First-principles data

At the PBEsol+U level, the indium gallium vanadium oxide InGaV₂O₈ (P2, No. 3) (remark: doubtful: it includes the strain energy of another functional's geometry) shows a ΔH_mix relative to InVO₄ (P2/c) and GaVO₄ (P2/c) of 15.38 meV atom⁻¹.